Simulation summary

Crystal & Space group & System & Method & Remark & Result & experimental value \\
\hline
Cu₆Zn & R-3m, No. 166 & (11-20) face, 3.8 Å slab & WC & - & WF 4.16 eV & - \\
wurtzite cadmium selenide & P6₃mc, No. 186 & (10-10) face, 7.6 Å slab & PBE+D3(BJ) & - & calculated E_gap 1.42 eV & bulk CdSe (α, P63mc): band gap 1.74 eV (298 K) \\
Hf2S3Se & - & sheet & rev-vdW-DF2 & - & calculated E_gap 1.10 eV & - \\
Al2TeSe & - & Hg substituting for Al (next to 1 Al and 3 Te) in a sheet, 1 in 18 & PBE & doubtful & WF 5.26 eV & - \\
Al (aluminum) & I4/mmm, No. 139 & - & PBE & doubtful: the k-mesh, or the interpolation on it, may be too coarse & cell length a 2.834 Å; length of lattice vector c 4.101 Å; mean NN distance 2.834 Å & - \\
AuCu₃Sn₄ & P2/m, No. 10 & - & r2SCAN & - & DOS within ~0.4 eV of E_F 0.342 states/eV per atom & - \\
Mg2ZnO3 & C2/m & Au substituting for Mg (site 1 of 2), 1 in 12 & mBJ & doubtful & calculated largest eigenvalue gap in the neighborhood of the Fermi level 1.394 eV & - \\
pyrite-type NiAs2 & Pa-3 & - & PET-OMat-S (machine-learned potential) & - & bulk modulus B 117 GPa & - \\
TaWN2 & P3m1 & (11-20) surface, 6.0 Å film & PBEsol & doubtful: it includes the strain energy of another functional's geometry & surface energy σ 1.52 J m-2 & - \\
Ga3N2P & P63mc & C substituting for N (site 1 of 2), 8.33% C & PBEsol & - & DOS within ~0.4 eV of E_F 0.065 states/eV per atom & - \\
HfZrTi2O8 & Imm2 & (100) surface, 10.1 Å film & PBEsol & - & VBM depth below vacuum 7.12 eV & - \\
Na₆AuCuO₄ & Cmmm, No. 65 & - & PBE & - & cell length a 13.47 Å; b 13.86 Å; length of lattice vector c 4.628 Å & - \\
Mg2La12InPb & P1 & - & PW91 & - & DOS within ~0.4 eV of E_F 1.313 states/eV per atom; mixing energy relative to MgLa₆In and MgLa₆Pb in the Cm structure -0.731 meV per atom & - \\
GaIn₂H₉ & P-3m1, No. 164 & - & PBE & - & atomic volume 13.1 Å³ per atom & - \\
NaSnN & P63mc & (11-20) surface, 6.6 Å film & r2SCAN & - & E_vac − E_CBM 2.59 eV & - \\
B2 HfCo & - & (110) face, 11.0 Å slab & PBEsol & not the ground state & calculated E_gap 0.00 eV & - \\